First-principles data

We ran r²SCAN on RuRh2Si4 (space group No. 88) and found that its total magnetic moment per atom is 0.00 μB per atom.
When FeCo2Ni (space group No. 123) is calculated with r²SCAN, the ρ is 8.83 g/cc, the signed distance to the hull of all other phases (positive above) is 67 meV/atom, the E_coh per atom is 4.73 eV/atom and the DOS at the Fermi level is 0.71 per eV per atom.
We ran G0W0@r2SCAN, before the exciton on YSiBrF4 (space group P21/m) and found that its one-shot GW bandgap before subtracting the exciton binding energy is 4.73 eV.
We ran isotropic Eliashberg theory in r2SCAN on ZrNb5C5 (space group No. 12) and found that its isotropic Eliashberg T_c is 1.6 K.